{"formula": "TiTaMo", "sg": "C2/m", "xc": "DFT (r2SCAN)", "width of the hyperbolic energy window [eV]": 0.00, "C* (CIE L*C*h)": 3, "L*": 79, "a*": 2, "b* (yellowness/blueness)": 3, "plasma energy (minimum over polarisation directions) [eV]": 3.79}
{"formula": "orthorhombic FeB₄", "xc": "DFT (r2SCAN)", "width of the hyperbolic energy window [eV]": 0.00, "C* (CIE L*C*h)": 9, "L*": 67, "a*": -4, "b* (yellowness/blueness)": -8, "plasma energy (minimum over polarisation directions) [eV]": 2.41}